First-principles data

* Pd3Pt4Al in I4/mmm: r²SCAN formation energy from the elements -0.38 eV/atom
* MnPt5Bi in P4/mmm: r²SCAN μ_Mn 4.12 μ_B
* Sc4AuAl3 in P4/mmm: r²SCAN scandium 3d density of states at the Fermi energy per eV per scandium atom 0.78, gold 5d density of states at the Fermi energy per eV per gold atom 0.16, aluminum 3p density of states at the Fermi energy per eV per aluminum atom 0.19
* Pd2ZrSe3 in P21/m: r2SCAN+rVV10 resistivity–mean free path product along the worst axis 73.4 ×10⁻¹⁶ Ω m²
* AgTaO2(SeO3) in Pbcm: r2SCAN + spin-orbit coupling magnitude of the valence-band spin splitting 0.00 meV, spin-splitting parameter α of the valence band 0.00 eV Å, spin-orbit-induced spin splitting in the conduction band 0.00 meV, conduction-band spin-splitting coefficient α 0.00 eV Å
* PrMgSn in I4/mmm: r²SCAN real part of the dielectric function at 633 nm 5.9, dielectric loss factor ε″ at 633 nm wavelength 15
* LiYCr2O8 in I-4m2: r²SCAN energy separation between the two highest valence bands 0.10 eV
* La4Zn3O9 in Pnma: r²SCAN elastic modulus c11 161 GPa, elastic modulus c12 56.5 GPa, elastic modulus c13 78.2 GPa, elastic modulus c22 161 GPa, elastic modulus c23 100 GPa, elastic modulus c33 192 GPa